Computed values

We ran DFT-LDA on a film, in (100) orientation, of AuIn<sub>8</sub>Bi<sub>2</sub> (ca. 8 Å thick, in the ordered crystal's own setting, outermost In sites occupied by Ag) (remark: doubtful) and found that its near-Fermi-level density of states (DOS, window half-width ≈ 0.2 eV) is 0.475 states/eV per atom.